Simulation summary

With SCAN+rVV10, we obtain for Ag7Cu (Fm-3m, No. 225) a density of states within about 0.4 eV of the Fermi level of 0.258 states/eV per atom. Calculations on CuNiSn6 (R-3, No. 148) with r²SCAN yield a calculated band gap of 0.00 eV. Calculations on Co substituting for Fe in Rb3FeO3 (C2/m) (1 in 6) with DD-r²SCANH yield a calculated widest gap near the Fermi level of 4.689 eV, a calculated gap between filled and empty levels of 4.689 eV, a net spin moment of the cell of 1 μB and a largest spin moment on one atom of 3.982 μB. With GGA-PBEsol, we obtain for lead iron tantalate (I4/m, No. 87) (remark: not the ground state; without LO-TO splitting) a highest zone-center phonon of 787 cm-1.